Computed values

1. Au3 Co2 Fe2 Pt5 (space group Cm, #8): PBEsol enthalpy of formation -0.01 eV per atom
2. Sc2RuRhCo4C2 (space group I4/mmm): PBEsol magnetization M 0.07 Bohr magnetons per atom